Simulation summary

ZrCoH<sub>2</sub> (Cmcm, orthorhombic) by r2SCAN -> atomic volume 9.7 Å³/atom
ScI<sub>4</sub> (P-1, triclinic) by G₀W₀@r²SCAN (with r²SCAN's spin-orbit coupling added) -> theoretical E<sub>g</sub>^dir (G0W0+SOC) 2.72 eV, theoretical G0W0+SOC direct–fundamental gap difference 0.05 eV
Cs<sub>2</sub>SnSeS<sub>2</sub> (C2/m, monoclinic) by r²SCAN+rVV10 -> average surface energy of the equilibrium crystal shape 0.22 J/m^2, percentage area of the main crystallographic form in the equilibrium habit 36 %, degree of flatness of the equilibrium particle shape 1.26, elongation of the Wulff polyhedron 1.28, degree of sphericity of the equilibrium crystal habit 0.88, ΔE<sub>f</sub> (5 nm particle) -1.069 eV atom⁻¹
NaF<sub>2</sub> (Pnnm, orthorhombic) by HSE06 -> theoretical E<sub>g</sub> (direct) 4.51 eV, D<sub>calc</sub> 2.42 g/cm3, E<sub>compound</sub> − E<sub>competing</sub> phases 84 meV/atom
ThZnAsN (Pmmn, orthorhombic) by r2SCAN -> magnetic moment 0.00 μB/atom
Mg<sub>3</sub>HfSn<sub>4</sub>I<sub>18</sub> (111) surface (C2, monoclinic) by r2SCAN -> E<sub>surf</sub> 0.09 J/m^2
AcO (01-14) surface (P-3m1, trigonal) by r²SCAN+rVV10 -> E<sub>surf</sub> 0.77 J/m^2
Ga<sub>3</sub>AlO<sub>6</sub> (Cm, monoclinic) by r2SCAN -> atomic volume 10.2 Å³/atom